DFT results

Crystal  System  Method  Remark  Result
amorphous SiO2 with 4.1 OH per nm²  reaction O-H* + Ru(EtCp)2 → O-Ru(EtCp)* + EtCpH (Ru(EtCp)2 = bis(ethylcyclopentadienyl)ruthenium) at a full inhibitor layer of acetic acid (bound by AcOH + OH* → C2H3O2* + H2O; 3.4 per nm²), less one molecule per cell,, 1.45 nm² cell, gas at 10 Pa  transition-state theory on r2SCAN+rVV10  not checked against measurements; one patch of a glass that a learned potential made; the slab has a lower form; with estimated vibrations  common logarithm of k_des in s⁻¹ for the volatile product at 250 °C 9.0
a-HfO2 (6.7 OH/nm²)  reaction C6H4N3* + H* → benzotriazole at a full inhibitor layer of benzotriazole (bound by benzotriazole + OH* → C6H4N3* + H2O; 4.2 per nm²), 1.19 nm² supercell  transition-state theory on r2SCAN+rVV10  this method missed its lab check on layers' densities and losses; one patch of a glass that a learned potential made  common logarithm of k_des in s⁻¹ for the volatile product at 250 °C 8.5
a-Al2O3 (7.2 OH/nm²)  reaction O-H* + ZnEt2 → O-ZnEt* + C2H6 (ZnEt2 = diethylzinc) at a full inhibitor layer of (dimethylamino)trimethylsilane (bound by SiMe3(NMe2) + H* → SiC3H9* + C2H7N; 2.7 per nm²), less one molecule per cell,, A = 1.11 nm², P = 10 Pa  transition-state theory on r2SCAN+rVV10  not checked against measurements; one patch of a glass that a learned potential made; the slab has a lower form; with estimated vibrations  common logarithm of k_des in s⁻¹ for the volatile product at 250 °C 12.0; log10 of the reactive sticking probability at 250 °C 0.0